First-principles data

Formula & Space group & Theory & Result \\
\hline
orthorhombic SSeZr$_{2}$ & Imma, no. 74 & r2SCAN meta-GGA & density 6.271 g/cm³; mean distance to the nearest neighbour 2.671 Å; lattice constant a 5.129 Å; lattice constant b 5.133 Å; lattice constant c 11.81 Å; mean distance from S to its 6 nearest neighbours 2.755 Å \\
Ca2Ag & I4/mcm & r2SCAN meta-GGA & density 3.357 g/cm³; mean distance to the nearest neighbour 3.227 Å; mean distance from Ag to its 10 nearest neighbours 3.239 Å \\
tetragonal LaP$_{2}$Sc & P4/mmm, no. 123 & DFT (PBEsol) & density 4.483 g/cm³; mean distance to the nearest neighbour 2.818 Å; lattice constant a 4.019 Å; lattice constant c 5.636 Å; mean distance from the Sc site to its 6 nearest neighbours 2.834 Å \\
Ba2CoSi & R3m & r2SCAN meta-GGA & density 4.490 g/cm³; mean distance to the nearest neighbour 2.827 Å; lattice constant a 4.136 Å; lattice constant c 27.09 Å; mean distance from the Si site to its 3 nearest neighbours 2.388 Å \\
tetragonal As$_{3}$Be$_{4}$Na & P4/mmm, no. 123 & r2SCAN meta-GGA & density 3.598 g/cm³; mean distance to the nearest neighbour 2.395 Å; lattice constant a 3.726 Å; lattice constant c 9.434 Å; mean distance from the Na site to its 20 nearest neighbours 3.558 Å \\
rhombohedral As$_{4}$C$_{5}$ & R3c, no. 161 & r2SCAN+D3(BJ) & density 2.929 g/cm³; mean distance to the nearest neighbour 1.561 Å; lattice constant a 10.10 Å; lattice constant c 13.84 Å; mean distance from the As site to its first shell of neighbours 1.660 Å \\
BePb3S3Se & R3m & DFT (PBEsol) & density 7.421 g/cm³; mean distance to the nearest neighbour 2.772 Å; lattice constant a 3.924 Å; lattice constant c 40.57 Å; mean distance from the Be site to its 6 nearest neighbours 2.532 Å \\
monoclinic Cu$_{4}$GeS$_{6}$Si & Cm, no. 8 & r2SCAN meta-GGA & density 4.233 g/cm³; mean distance to the nearest neighbour 2.202 Å; lattice constant a 6.434 Å; lattice constant b 11.01 Å; lattice constant c 6.434 Å; β of the conventional cell 109.7 ° \\